Computed values

* KInO2 (space group Pna21): LDA volume 16.2 Å³ per atom